DFT results

r2SCAN run on Bi in the Si(001) surface at a strain of −2% and Sb chemical potential Δμ = −0.32 eV finished: surface energy (E_surf) = 0.672 J/m^2, chemical potential Δμ at clearing = -1.02 eV, distance in μ from phase coexistence = 0.70 eV